Computed values

FeCo2 (#71) by revTPSS => density 8.95 g cm⁻³, DOS at the Fermi level 0.83 per eV per atom
MnAu2Sn3 (#194) by DFT (r2SCAN) (remark: the magnetic order is undecided) => net spin moment 0.63 Bohr magnetons per atom